Computed values

crystal & system & theory & remark & result \\
\hline
[Cu(OH)(H2O)4]⁺ dissolved in water & square pyramidal, doublet & B3LYP-D4/C-PCM with 12 explicit outer waters & - & mean bond length from Cu to hydroxide 1.920 Å; mean bond length from Cu to water 2.109 Å; number of hydrogen bonds donated to the outer waters 8; number of hydrogen bonds accepted from the outer waters 4 \\
an adlayer of NH on Si-terminated CoSi2(111) & 1.12 nm² cell & rev-vdW-DF2 & the surface itself rearranges; at best metastable in rev-vdW-DF2; lies above a mixture of thinner and denser layers in rev-vdW-DF2 & work function (13.5 per nm²) 3.85 eV; mean Bader charge per adsorbate (13.5 per nm²) -1.35 e \\